Calculated properties

With BEEF-vdW, we obtain for a (110)-oriented monoclinic Ca8 Ga2 Si1 surface [C2/m, #12] (film 9.9 angstroms in thickness) a N(E) within ~0.2 eV of E$_F$ of 0.746 states/eV per atom. Calculations on a neutral zinc vacancy (VZn) in trigonal Ga1 Sc3 Zn2 [P-3m1, #164] (36 atoms per supercell, pure elements as reference) with r²SCAN+SOC (remark: doubtful: it includes the strain energy of another functional's geometry) yield an E$_{form}$ of 1.61 eV. With r2SCAN, we obtain for a neutral Ca vacancy in Ca2Pt3AlGe4 [P-4m2] (30-atom cell) a N(E) within ~0.4 eV of E$_F$ of 0.431 states/eV per atom. With PBEsol, we obtain for a neutral gold vacancy (VAu) in tetragonal Au4 Pt5 [I4/mmm, #139] (Pt-rich case, periodic cell with 27 atoms) an E$_{form}$ of 1.22 eV. Calculations on a film with its surfaces parallel to the (001) planes of PaCl$_4$ (protactinium tetrachloride) (≈8 Å thick, Cl → I substitution at the outermost Cl sites) with SCAN+rVV10 yield a maximum spin magnetic moment on a single atom of 1.202 Bohr magnetons. With r2SCAN, we obtain for a substitutional zinc impurity at the magnesium site (ZnMg) in tetragonal In1 La1 Mg2 Si1 [I4mm, #107] (1/10 substitution) an a of 4.445 Å, a unit cell dimension c of 11.93 Å, a mean dopant–neighbour distance over the 8 closest atoms of 2.925 Å and a ΔV/V (per-atom volumes) of -1.357 %. With HSE06, we obtain for a (100) slab of monoclinic Bi$_2$Se$_3$ (bismuth(III) selenide) [P2$_1$/m, #11] (film 21.7 angstroms in thickness) a surface energy γ of 0.08 J/m². Calculations on a neutral O vacancy (site 2 of 2) in YScAs2O8 [I-4m2] (48-atom cell, from the pure elements) with HSE06 yield an E$_{form}$ of 2.56 eV. With LDA, we obtain for a substitutional carbon impurity at the nitrogen site (CN) (site 1 of 5) in trigonal Ga8 N5 P3 [P3m1, #156] (1/15 substitution) (remark: doubtful: it includes the strain energy of another functional's geometry) an energy of substitution of 2.23 eV. With PBEsol, we obtain for orthorhombic As1 C4 P1 Se2 Sn8 [Imm2, #44] an average distance from P to its 6 nearest neighbors of 2.733 Å. With vdW-DF3-opt2, we obtain for monoclinic B2 Ba1 Na2 O6 Sr1 [Cm, #8] an effective mass of electrons of 0.52 m_0. With r²SCAN+D3(BJ), we obtain for a two-dimensional (2D) nanosheet of tetragonal NbF$_4$ (niobium tetrafluoride) [I4/mmm, #139] (1L) a work function φ of 5.26 eV. Calculations on the (11-20) surface of VMo2C2 [R-3m] (8.9 Å film) with r²SCAN+SOC yield a work function φ of 4.08 eV. With r2SCAN, we obtain for a neutral B interstitial in La2Ir3CuP4 [P-4m2] (30-atom cell, from the pure elements) an E$_{form}$ of 1.20 eV. With SevenNet-0 (machine-learned potential), we obtain for monoclinic B4 Mo3 V1 [Pm, #6] a V/N of 10.2 Å³/atom. Calculations on orthorhombic Ag3 Ca5 Y1 [Amm2, #38] with PET-OMat-S (machine-learned potential) yield a formation energy per atom of -0.21 eV atom⁻¹.